[revPBE] YAlO3 (R-3c): computed band gap = 5.10 eV
[DFT-PBE] NbReSi (P-62m), Ge substituting for Si (6-fold site), 16.7% Ge: density of states within about 0.4 eV of the Fermi level = 0.624 states/eV per atom
[DFT-PBEsol] MnNiCl4, two-dimensional (2D) nanosheet: net magnetic moment = 1.17 μB/atom
[DFT (LDA)] ordered Mg0.5Zn0.5O (C2/m, #12), phosphorus substitutional on oxygen (next to 3 Mg and 3 Zn), on 1 of 16 sublattice sites (remark: doubtful: it includes the strain energy of another functional's geometry): substitution energy = 7.38 eV